{"compound": "Sc at the Σ17 (410)[001] symmetric tilt grain boundary in fcc Cu", "system": "substituting for Cu 1.5 Å from the boundary plane, one solute atom per 0.79 nm²", "method": "r2SCAN meta-GGA", "remark": "this method missed its lab check", "E_seg relative to a substitutional site in bulk Cu (negative if bound) [eV]": -0.29}
{"compound": "H3O⁺-mediated Si–N hydrolysis in the SiN_x cluster model SiF3-NHSiH3 in aqueous acid", "system": "4 further explicit waters, etchant at 1 mol/L, associative path", "method": "PBE0-D3(BJ)/SMD//B3LYP-D4", "remark": "this method missed its lab check; no saddle was found, so a constrained structure stands in for it; probably too high, as the hydronium must stay beside the bond", "TS3 free energy vs. free reactants (Si-N bond rupture, 25 °C) [kJ/mol]": 8.9}
{"compound": "single Ta atom adsorbed on Rh(111) at a biaxial strain of −3%", "method": "RPBE", "remark": "not checked against measurements", "hopping barrier along the easiest diffusion direction [eV]": 0.319}
{"compound": "Ge(100)(2×1) with two H atoms per dimer (one on each Ge)", "system": "etch step (*Ge)2(*GeH)GeF + H2O(g) → (*Ge)2GeF(OH) + *GeH2 (H2O breaking the Ge-Ge dimer bond), 1.28 nm² cell", "method": "r2SCAN+rVV10", "ZPE correction to the activation energy from the adsorbed state [eV]": 0.00, "ZPE(adsorbed reactant state) − ZPE(separated reactants) [eV]": 0.06}
{"compound": "gas-phase reaction RhCl(CO)2 + CH3OH → Rh(CH3O)(CO)2 + HCl", "method": "ωB97X-D3(BJ)", "298 K reaction entropy at 1 bar [J/(mol K)]": -15.1}
{"compound": "amorphous In-Ga-Zn-O (In:Ga:Zn = 3:2:1)", "system": "O atom (bonded to 2 In and 1 Ga; 3.54 Å from the defect) at an O vacancy holding one H (charge +1; as H on metal; the missing O was bonded to 1 In, 2 Ga and 1 Zn; nearest metals Ga at 1.9 Å, In at 2.4 Å, Zn at 2.5 Å, Ga at 2.6 Å and Ga at 3.5 Å)", "method": "HSE06 on r2SCAN geometries", "remark": "such values missed their lab check; a learned potential made the glass", "¹⁷O quadrupole coupling constant (C_Q) [MHz]": 2.32}
{"compound": "amorphous SiO2 with 4.1 OH per nm²", "system": "band of the antisymmetric Si-O stretch of O bonded to two Si (one mode per cell) at the reacting site after the step O-H* + SiMe3(NEt2) → O-SiMe2(NEt2)* + CH4, 1.5 nm² cell", "method": "GGA-PBEsol", "remark": "not checked against measurements; one small patch, and a learned potential made the glass; the product may have lower forms; rough, from few k-points", "integrated IR absorption intensity per cell, summed over both in-plane polarisations [km/mol]": 280}
{"compound": "initially bare Si(111), with adatoms and rest atoms (2×2), after adsorbing 1.3 F per nm²", "system": "1.53 nm² cell", "method": "r2SCAN+rVV10", "remark": "from a provisional projection", "initial-state average ICOHP of the back bonds to Si left unbroken, for surface Si that gains 1 added F neighbors [eV]": -4.62, "mean ICOHP of remaining silicon–silicon back bonds after the modification at surface Si attached to 1 added F [eV]": -4.65}
{"compound": "the gas-phase protolysis MoO2I2 + (CH3)3CNH2 → MoO2((CH3)3CNH)I + HI", "method": "transition-state theory with Eckart tunneling on PW6B95-D3(BJ)//ωB97X-D3(BJ)", "remark": "the same calculation in ωB97M-V missed its lab check on rates", "log₁₀ of the rate coefficient in cm³ molecule⁻¹ s⁻¹ at 100 °C in the high-pressure limit": -20.9, "log₁₀ of the rate coefficient in cm³ molecule⁻¹ s⁻¹ at 200 °C in the high-pressure limit": -19.8, "log₁₀ of the rate coefficient in cm³ molecule⁻¹ s⁻¹ at 300 °C in the high-pressure limit": -19.0, "log₁₀ of the rate coefficient in cm³ molecule⁻¹ s⁻¹ at 400 °C in the high-pressure limit": -18.5}
{"compound": "gaseous Hf(SiCl3)Cl3", "system": "name: trichloro(trichlorosilyl)hafnium", "method": "binary-encounter-Bethe (BEB) theory on G0W0 levels//ωB97X-D3(BJ)", "remark": "not checked against measurements", "total electron ionization cross section at 12 eV [Å²]": 0.331, "total electron ionization cross section at 15 eV [Å²]": 3.47, "total electron ionization cross section at 20 eV [Å²]": 10.4, "total electron ionization cross section at 30 eV [Å²]": 19.2, "total electron ionization cross section at 50 eV [Å²]": 25.8, "total electron ionization cross section at 70 eV [Å²]": 26.8}
{"compound": "transfer of one hydrogen atom from H2O2* to the surface, leaving OOH*, on Ir(111) initially covered with 1.9 Cp rings/nm²", "system": "1.61 nm² cell", "method": "harmonic transition-state theory on rev-vdW-DF2", "remark": "this method missed its lab check on clean surfaces' barriers; the layer has a lower arrangement that the search missed", "log10(k1/s⁻¹), forward step, T = 200 °C": 9.8, "log10(k1/s⁻¹), forward step, T = 300 °C": 10.3, "log10(k1/s⁻¹), forward step, T = 400 °C": 10.6}
{"compound": "the aqueous cleavage of the Si-H bond of SiH(GeH3)2-H (a cluster model of SiGe) by NH2O⁻", "system": "3 further explicit waters, etchant at 1 mol/L, associative path", "method": "r2SCAN-D4/SMD//B3LYP-D4", "remark": "this method missed its lab check; the change with temperature is unreliable", "log10(k_Eyring/s⁻¹) per bond at 80 °C with 1 mol/L etchant": 1.8}
{"compound": "aqueous cleavage of the Sn-O bond of Sn(CH3)(OH)2-OSn(OH)2CH3 (a cluster model of a tin-oxo resist) by HF with H3O⁺", "system": "3 further explicit waters, etchant at 1 mol/L, its parts already together, a path on which the metal first binds the new group", "method": "ωB97M-V/SMD//B3LYP-D4", "remark": "this method missed its lab check; the change with temperature is unreliable; the metal has fewer neighbors than in many solids, so may react far more easily than its film; the metal may hold too few waters; ωB97M-V's barriers on metals are below measured ones; forms with a further bridge, which can be much lower, were left out", "ΔG‡(80 °C, largest rise from reactants or any earlier minimum) [kJ/mol]": 33.8, "log10 of the Eyring rate constant per bond (s⁻¹) at 80 °C and 1 M preassociated etchant": 7.9}
{"compound": "gas-phase reaction Ti(OH)2F2 + H2O → Ti(OH)3F + HF", "method": "transition-state theory with Eckart tunneling on PW6B95-D3(BJ)//ωB97X-D3(BJ)", "remark": "the same calculation in ωB97M-V missed its lab check on rates", "log₁₀ of the rate coefficient in cm³ molecule⁻¹ s⁻¹ at 100 °C in the high-pressure limit": -19.9, "log₁₀ of the rate coefficient in cm³ molecule⁻¹ s⁻¹ at 200 °C in the high-pressure limit": -18.8, "log₁₀ of the rate coefficient in cm³ molecule⁻¹ s⁻¹ at 300 °C in the high-pressure limit": -18.0, "log₁₀ of the rate coefficient in cm³ molecule⁻¹ s⁻¹ at 400 °C in the high-pressure limit": -17.4}
{"compound": "aqueous reaction in which the HO2⁻ anion oxidizes the germanium–silicon bond of the SiGe model cluster Ge(OH)F2-SiH3", "system": "3 further explicit waters, etchant at 1 mol/L, multistep oxidation", "method": "r2SCAN-D4/SMD//B3LYP-D4", "remark": "this method missed its lab check; the change with temperature is unreliable; ωB97M-V's barriers for Ge and SiGe are far above those from measured etch rates", "log10(k_Eyring/s⁻¹) per bond at 80 °C with 1 mol/L etchant": 7.3}
{"compound": "HfF4(100) with one added HfF4 unit", "system": "ligand transfer F* + Sn(acac)2 → acac* + SnF(acac), which hands acac to the added Hf atom (originally bonded to 6 F), 1.52 nm² cell", "method": "RPBE//r2SCAN+rVV10", "remark": "r2SCAN+rVV10 missed its lab check on barriers; a lower path may exist", "activation energy Ea, referenced to the adsorbed state [eV]": 0.05, "apparent activation barrier relative to the separated reactants [eV]": -0.20, "backward barrier from the adsorbed product state [eV]": 0.62}